Computed values

Zr8C3N4 (space group C2/m, No. 12), neutral N interstitial, 30-atom cell, from the pure elements
functional: r2SCAN-L
remark: doubtful: it includes the strain energy of another functional's geometry
E_f: -3.6 eV

Sc5CN4 (space group I4/m, No. 87), (100) surface, 10.7 Å film
functional: MACE-MPA-0 (machine-learned potential)
surface formation energy: 1.8 J/m^2

TiSn2S6, freestanding sheet
functional: HSE06
IP: 7.4 eV

ecandrewsite (ZnTiO3), Ni on the Zn site, 25% Ni
functional: r²SCAN
total spin magnetic moment of the cell: 2 μB
max. atomic spin moment ms: 1.663 μB

Nb4Ru5Co (space group C2/m, No. 12), (110) surface, 11.9 Å film
functional: PBEsol
surface formation energy: 2.9 J/m^2

BaPtSnGe2 (space group I4mm, No. 107), neutral O interstitial defect, 25-atom cell, from the pure elements
functional: PBEsol
E_f: -2.2 eV

Sr2Pd4P3 (space group I-4m2), (100) surface, 6.3 Å film
functional: r²SCAN
surface formation energy: 1.2 J/m^2

Cd3Zn3TeS3Se2 (space group Cm, No. 8)
functional: r²SCAN
calculated largest spacing between adjacent energy levels near the Fermi level: 1.233 eV
calculated energy separation between the highest filled and lowest empty states: 1.233 eV